HfTi2Al2 (P4/mbm) / DFT (r2SCAN) / D(E) averaged from about 0.2 eV below to about 0.2 eV above EF 0.953 states/eV per atom
marcasite-type nickel diselenide / SCAN+rVV10 / D(E) averaged from about 0.2 eV below to about 0.2 eV above EF 0.585 states/eV per atom